Crystal	Space group	Theory	Result
NbWMo	I4mm	r2SCAN meta-GGA	resistivity times mean free path along worst axis 11.6 ×10⁻¹⁶ Ω m²
orthorhombic intermetallic Y$_{3}$Ag$_{2}$Al$_{3}$	Cmcm	r2SCAN meta-GGA	bulk modulus 77 GPa
Cu2In2Hf3Se8	C2/m	HSE06 hybrid DFT	computed band gap 1.25 eV
C8H2CrN2O5	C2/c	r²SCAN+rVV10	formation energy -0.30 eV per atom
hexagonal intermetallic LaPt$_{4}$Zn$_{6}$	P-6m2	r2SCAN meta-GGA	colour CIELAB (L*) 86; colour CIELAB (a*) 0.00; colour CIELAB (b*) 9; colour CIELAB (C*) 9
hexagonal intermetallic YScIr	P-62m	r2SCAN meta-GGA	interband ε2 (3 eV) 13; interband ε2 (5 eV) 8.3
rhombohedral intermetallic Y$_{3}$Ni$_{7}$Cu$_{2}$	R-3m	r2SCAN meta-GGA	nearest neighbours (Ni–Cu) 2.45 Å; nearest neighbours (Ni–Ni) 2.48 Å; nearest neighbours (Y–Ni) 2.83 Å; nearest neighbours (Y–Cu) 2.87 Å
monoclinic RaCaCl$_{4}$ (radium calcium chloride)	P2/c	r²SCAN+rVV10	computed band gap 5.80 eV
La5RuGa2	Pbam	r2SCAN meta-GGA	electrons per atom (filled shells, La 5d) 2.1; band centre from the Fermi level (filled shells, La 5d) -1.45 eV; electrons per atom (filled shells, La 4f) 0.2; band centre from the Fermi level (filled shells, La 4f) -1.24 eV; electrons per atom (filled shells, Ru 4d) 7.4; band centre from the Fermi level (filled shells, Ru 4d) -2.15 eV
cubic intermetallic NbFe$_{2}$	Fd-3m	r2SCAN meta-GGA	absorption of a small sphere in water (400 to 700 nm) 11 μm²/μm³; absorption of a small sphere in water (700 to 1350 nm) 4.0 μm²/μm³
tetragonal CuAg$_{2}$AsS$_{4}$	I-4	r2SCAN meta-GGA	distance to the next valence band 0.00 eV
Ti3Ga2Sn	Cmmm	r2SCAN meta-GGA	mean Bader charge (Ti) 0.91 e; mean Bader charge (Ga) -0.85 e; mean Bader charge (Sn) -1.02 e
rhombohedral intermetallic La$_{2}$Ni$_{3}$Rh	R-3m	r2SCAN meta-GGA	nearest neighbours (Ni–Ni) 2.57 Å; nearest neighbours (Ni–Rh) 2.66 Å; nearest neighbours (La–Rh) 3.02 Å
orthorhombic Ta$_{2}$Ru$_{5}$P (tantalum ruthenium phosphide)	Pbam	r2SCAN meta-GGA	nearest neighbours (Ru–P) 2.45 Å; nearest neighbours (Ta–Ru) 2.64 Å
orthorhombic CuZnPu$_{2}$O$_{8}$ (copper zinc plutonium oxide)	Cmmm	r2SCAN meta-GGA	electron density of states mass 1.7 m_e; effective density of conduction states at 300 K 5.4e+19 per cm³; distance to the next conduction band of its spin 0.49 eV; distance to the conduction bottom of the other spin 1.13 eV; hole mass 2.5 m_e; hole density of states mass 4.5 m_e
trigonal intermetallic Sc$_{3}$ZrCu$_{8}$	P3m1	r2SCAN meta-GGA	states at the Fermi level 0.73 per eV per atom
hexagonal CsRbSe$_{2}$ (cesium rubidium selenide)	P-62m	r²SCAN+rVV10	hole mass (along c) 1.1 m_e
rhombohedral intermetallic Y$_{3}$PdPt$_{8}$	R3m	r2SCAN meta-GGA	nearest neighbours (Pt–Pt) 2.65 Å; nearest neighbours (Y–Pt) 2.96 Å; nearest neighbours (Pd–Pt) 3.00 Å
RbNiH3	P63/mmc	r²SCAN shifted to the HSE06 gap	refractive index at long wavelengths 2.10; electronic permittivity 4.42; refractive index at 589 nm 2.35; birefringence at long wavelengths 0.887; birefringence at 589 nm 1.355; onset of direct absorption at 1 per μm 2.93 eV
monoclinic intermetallic Y$_{3}$Pt$_{7}$Ga$_{4}$	C2/m	r2SCAN meta-GGA	interband ε2 (3 eV) 15; interband ε2 (5 eV) 6.5
orthorhombic LiCa$_{2}$InGe$_{2}$ (lithium calcium indium germanide)	Pnma	r2SCAN meta-GGA	electron mass (along b) 0.12 m_e; electron mass (along a) 1.3 m_e; electron mass (along c) 1.4 m_e
orthorhombic intermetallic TaPd$_{2}$Au	Pmmm	r2SCAN meta-GGA	absorption of a small sphere in water (400 to 700 nm) 13 μm²/μm³; absorption of a small sphere in water (700 to 1350 nm) 6.2 μm²/μm³
CaPdAg2	Cmcm	r2SCAN meta-GGA	nearest neighbours (Pd–Ag) 2.72 Å; nearest neighbours (Ca–Pd) 2.87 Å
hexagonal intermetallic PrCuCd	P-62m	r2SCAN meta-GGA	absorption of a small sphere in water (400 to 700 nm) 20 μm²/μm³; absorption of a small sphere in water (700 to 1350 nm) 6.7 μm²/μm³
triclinic intermetallic W$_{6}$Mo$_{5}$Cr	P-1	r2SCAN meta-GGA	volume 15.5 Å³ per atom
cubic Mn$_{3}$IrGe (manganese iridium germanide)	P2$_{1}$3	r2SCAN meta-GGA	mean Bader charge (Mn) 0.56 e; mean Bader charge (Ir) -1.58 e; mean Bader charge (Ge) -0.11 e
AuAg2Ba8N	P2/m, No. 10	r2SCAN meta-GGA	volume 45.1 Å³ per atom
monoclinic intermetallic Y$_{2}$Ag$_{7}$Al$_{3}$	P2/m	r2SCAN meta-GGA	elastic constant (C44) 38.8 GPa; elastic constant (C55) 44.0 GPa; elastic constant (C66) 40.3 GPa; elastic constant (C15) 0.2 GPa; elastic constant (C25) -3.5 GPa; elastic constant (C35) 3.9 GPa
CaPdGa2Si	Cmcm	r2SCAN meta-GGA	field gradient Vzz (Si) -1.02 ×10²¹ V/m²; field gradient's asymmetry (Si) 0.67
La3GdCu2O8	P4mm	r2SCAN meta-GGA	net magnetic moment 0.00 μB per atom
NpZnKO5	C2/c, No. 15	r2SCAN meta-GGA	hole mass (at 8° from the normal to the bc plane) 1.2 m_e; hole mass (along b) 2.6 m_e; hole mass (at 8° from c) 4.4 m_e
monoclinic LaYFe$_{2}$Ge$_{4}$ (lanthanum yttrium iron germanide)	Pm	r2SCAN meta-GGA	log moment slope with log volume 1.53; hydrostatic bulk modulus 87.7 GPa